{"formula": "180° polarization domain wall on the (110) plane of orthorhombic ZrO₂ (space group No. 29, Pca2_1)", "case": "with the tetragonal pattern kept and the polar layers shifted by half a cell", "xc": "HSE06 on r2SCAN+rVV10 geometries", "remark": "not checked against measurements", "domain wall energy per unit area [mJ/m²]": 292, "coherent domain-wall motion barrier per step, with O kept in its cation tetrahedron [mJ/m²]": 14.1}